Calculated properties

Formula	Case	Functional	Remark	Lower bound on log10 of the NiSi(010):SiO2 uptake-rate ratio at 150 °C	Lower bound on log10 of the NiSi(010):SiO2 uptake-rate ratio at 250 °C	Upper limit of the base-10 logarithm of the uptake rate on NiSi(010) relative to SiO2 at 150 °C	Upper limit of the base-10 logarithm of the uptake rate on NiSi(010) relative to SiO2 at 250 °C
bare NiSi(010), in the setting Pnma, whose b is the shortest axis versus amorphous SiO2 with 4.1 OH per nm²	initial uptake of tricarbonyl(trimethylenemethane)ruthenium after the inhibitor (dimethylamino)trimethylsilane (100 Pa; a full layer wherever it stays), under 10 Pa of precursor	transition-state theory on rev-vdW-DF2//r2SCAN+rVV10 (no better than guessing on published processes)	this method missed its lab check on sticking probabilities; first steps on ideal surfaces, not a film's selectivity; one patch of a glass that a learned potential made; the limits are for a further step that takes 1 s or no time; the reference surface relaxed to a lower form; the slab has a lower form; this approach missed its lab check on selectivity; uptake on NiSi(010) may be too low; uptake on SiO2 is rough	35.8	26.4	41.1	35.2